| Compound | Space group | System | Method | Remark | Result |
|---|---|---|---|---|---|
| Si3N4(0001) (β phase, bare surface) | - | etch step CF4(g) → CF2 (on 1 N) + 2 F (each on 1 Si), with the surface's Si-N formed (CF4 breaking its C-F bond), lateral cell area of 1.50 nm² | rev-vdW-DF2//r²SCAN+rVV10 | not checked against measurements; the surface is metastable, as it has a lower form | intrinsic barrier from the adsorbed state 0.39 eV; transition-state energy relative to the separated reactants 0.16 eV; reverse reaction barrier 4.87 eV; overall energy barrier (largest energy rise from any state to any later state) 0.39 eV |
| amorphous oxide of Ga and Zn in the atomic ratio 5:1 | - | Ga atom (bonded to 4 O; 3.81 Å from the defect) at an O vacancy holding one H (charge +1; as H on metal; the missing O was bonded to 3 Ga; nearest metals Ga at 1.6 Å, Ga at 1.9 Å, Ga at 2.3 Å, Ga at 3.2 Å and Ga at 3.6 Å) | DFT (r2SCAN) | such values missed their lab check; a learned potential made the glass; includes a lasting rearrangement of the glass | gallium-71 quadrupolar coupling C_Q -14.2 MHz; quadrupolar asymmetry parameter ηQ 0.34 |
| the gas-phase ligand exchange BBr3 + AlI3 → BBr2I + AlBrI2 | - | - | CCSD(T)//ωB97X-D3(BJ) | not checked against measurements; its basis overbinds saddles with such heavy atoms, so the barrier is probably too low | TS enthalpy at 298 K relative to separated reactants (singlet pathway, step 2 of 2) -17.5 kJ/mol |
| zinc-blende GaP | F-43m | Pt on Ga's site, charge +1, spin 1, about Cs symmetry, nucleus: P with 1 Pt at 2.34 Å and 3 Ga at 2.38 to 2.39 Å, 2.34 Å from the atom with the most spin | DD-PBE0 on HSE06 geometries | the ground state is unsure | spin density integrated over the atom's Voronoi cell 0.264 electrons |
| V2N (divanadium nitride) | P-31m | vacancy-mediated migration of Ag, occupying the V lattice site, associated with a missing V atom | DFT (r2SCAN) | this method missed its lab check | Ea for diffusion at constant cv 2.30 eV |
| Rh | Fm-3m | cleavage through a sheet of Cu on Rh sites in the (111) plane, 4.0 Cu per nm² or 1 per 4 primitive cells of the plane, neutral cell, cut between atomic planes 2.19 Å apart, with Cu in the crystal before cleaving | DFT (r2SCAN) | r2SCAN probably overstates the clean faces' magnetism | partial charge on copper from Bader analysis 0.26 e; d_min(Cu-Rh) 2.676 Å; out-of-plane expansion at the sheet -0.02 Å |
| zinc-blende BP | F-43m | Mo on B's site, neutral, 1 unpaired electron, 1e20 defects/cm³ | HSE06 (partly with r²SCAN force constants) + T-matrix and Boltzmann transport | the same calculation in r2SCAN missed its lab check; leaves out scattering by the defect's spin or reorientation; rough, as its electronic state depends on the k-points; the force constants are rough | mean phonon-defect scattering rate τ⁻¹ at a frequency of 1.5 THz 0.51 ns⁻¹; mean phonon-defect scattering rate τ⁻¹ at a frequency of 2 THz 2.1 ns⁻¹; mean phonon-defect scattering rate τ⁻¹ at a frequency of 3 THz 56 ns⁻¹; mean phonon-defect scattering rate τ⁻¹ at a frequency of 4 THz 350 ns⁻¹; mean phonon-defect scattering rate τ⁻¹ at a frequency of 6 THz 95 ns⁻¹; mean phonon-defect scattering rate τ⁻¹ at a frequency of 8 THz 160 ns⁻¹ |
| Si dangling bond (backed by two Si and one O) with added H near the interface of SiO2 on Si0.75Ge0.25(001) strained to Si | - | Si0.75Ge0.25 side of interface 2, d = 0.8 Å | DFT (r2SCAN) | one site in one model; a lower structure may be missing; the same calculation in HSE06 missed its lab check | H dissociation energy to an interstitial site 8.3 Å into Si0.75Ge0.25, EF at EV of Si0.75Ge0.25 (positive if bound) 2.25 eV; binding energy of H (positive for bound) referenced to the H interstitial 8.3 Å deep in Si0.75Ge0.25, EF at midgap of Si0.75Ge0.25 2.52 eV; energy to release H into an interstitial site 8.3 Å into Si0.75Ge0.25, Fermi level at the Si0.75Ge0.25 conduction-band minimum 2.24 eV |
| bare Ir(111) surface | - | ordered monolayer of the carboxylic acid C7HF5O2 (R-COOH → RCOO* + ½ H2, R = pentafluorophenyl), grafting density 3.14 molecules/nm², 2 per simulation cell | BEEF-vdW on rev-vdW-DF2 geometries | not checked against measurements; a thicker slab probably binds a little more strongly | energy of reaction per attached molecule starting from the unfunctionalised substrate and the gas (negative if downhill) -0.75 eV |
| α-cristobalite SiO2(101) with 4.9 single silanols per nm² | - | reaction O-AlEt2* + H2 → O-AlHEt* + C2H6 (co-reactant's ligand exchange; following O-H* + AlEt3 → O-AlEt2* + C2H6; the grafted Al is bonded to one O and one OH of the surface), 1.63 nm² cell | HSE06-D3(BJ)//r²SCAN+rVV10 | not checked against measurements; includes a rearrangement after desorption | desorption energy of the gas-phase product -0.31 eV |
| insertion reaction ScBr3 + GeH2 → Sc(GeH2Br)Br2 in the gas phase | - | - | ωB97X-D3(BJ) | the bond is only partly broken in the product | Hirshfeld charge on Sc in the product 0.40 e; Hirshfeld charge on Ge in the product 0.17 e |
| NbSi2 (niobium disilicide) | P6_222 | P_i, P incorporated from PH3 with loss of H2, at its preferred site coordinated to 4 Si and 4 Nb | DFT (r2SCAN) | not checked against measurements | E_sol (no ZPE) 3.01 eV; dissolution energy including zero-point vibrational energy 2.83 eV |
| amorphous In-Ga-Zn oxide (In:Ga:Zn = 1:3:6) | - | O atom (bonded to 1 In, 1 Ga and 1 Zn; 2.91 Å from the defect) at an O vacancy with one H 2.9 Å away (charge -1; as H on metal; the missing O was bonded to 1 Ga and 3 Zn; the metals nearest to the vacant site are Zn at 1.7 Å, Ga at 1.7 Å, Zn at 1.7 Å, Zn at 2.6 Å and Zn at 2.9 Å) | DFT (r2SCAN) | such values missed their lab check; a learned potential made the glass; metals trap two of the electrons, and in HSE06 such forms are almost never as stable as charge +1 | nuclear quadrupole coupling constant C_Q of ¹⁷O 4.84 MHz; quadrupolar asymmetry parameter ηQ 0.46 |
| HfZrO4 (HZO) | Pc | Si_Hf–Sc_Hf, polar orthorhombic phase, Hf and Zr in alternate (001) planes, charge 0, spin 1/2, about C1 symmetry, nucleus: Zr with 7 O at 2.01 to 2.50 Å, 2.5 Å from the atom with the most spin | hybrid DFT (HSE06) | a lower, rearranged state exists; the isotropic part is numerically unsure by about 3 MHz; the isotropic part lacks core polarization | ⁹¹Zr principal hyperfine coupling constant of smallest magnitude 1.69 MHz; ⁹¹Zr hyperfine interaction tensor eigenvalue of second-largest magnitude 2.68 MHz; zirconium-91 principal hyperfine coupling (largest in magnitude) 2.82 MHz |
| clean InP(001)-2×4 with mixed dimers | - | reaction SbH3(g) → SbH2* + H* (dissociative adsorption; SbH2 goes to the In atom and H to the P atom) at the two atoms of one dimer (bare In and bare P), 2.77 nm² cell | rev-vdW-DF2//r²SCAN+rVV10 | r2SCAN+rVV10 missed its lab check on barriers | barrier height ΔE‡ referenced to the adsorbed reactant state 0.71 eV; transition-state energy relative to the separated reactants 0.23 eV; Ea,rev 1.36 eV |
| clean monoclinic HfO2(001) | - | ordered monolayer of the carboxylic acid C13H23F3O2 (R-COOH → RCOO* + H*, R = 12,12,12-trifluorododecyl, H* on a surface anion), grafting density 2.53 molecules/nm², 2 per simulation cell | rev-vdW-DF2 | not checked against measurements; the surface may rebuild to a lower form; includes a rearrangement of the surface | energy of reaction per attached molecule starting from the unfunctionalised substrate and the gas (negative if downhill) -3.47 eV; SAM formation energy per area vs the unfunctionalized surface and gas-phase precursor (favorable when negative) -8.8 eV/nm² |